[r2SCAN-L] Al₅HfTaTi [#123]: calculated bandgap energy = 0.00 eV
[LDA] CdNi [#62]: calculated bandgap energy = 0.00 eV